r2SCAN run on In2Zn4O7 [P63/mmc] finished: net spin moment = 0.00 μ_B/atom
r2SCANh run on OsCa2NaO6 [P21/c] (remark: the magnetic order is undecided) finished: net spin moment = 0.10 μ_B/atom
r2SCAN run on NiScBC [P4/nmm] finished: net spin moment = 0.00 μ_B/atom
r2SCAN run on C14 YMg2 [P63/mmc] finished: net spin moment = 0.00 μ_B/atom
HSE06 run on La3Au3Sb4 [I-43d] finished: net spin moment = 0.00 μ_B/atom
r2SCAN run on G-phase Ni16Sc6Si7 (remark: the magnetic order is undecided) finished: net spin moment = 0.03 μ_B/atom
r2SCAN+rVV10 run on SiSe2 [P42/nmc] finished: net spin moment = 0.00 μ_B/atom
HSE06 run on zeta-Nb2O5 finished: net spin moment = 0.00 μ_B/atom
r2SCAN run on Rh2PuSi2 [I4/mmm] finished: net spin moment = 0.00 μ_B/atom
r2SCAN run on Mo2AlKO8 [P-3m1] finished: net spin moment = 0.00 μ_B/atom
r2SCAN run on CaSrSi [P-62m] finished: net spin moment = 0.00 μ_B/atom
r2SCAN+rVV10 run on SrLuCuS3 [Cmcm] finished: net spin moment = 0.00 μ_B/atom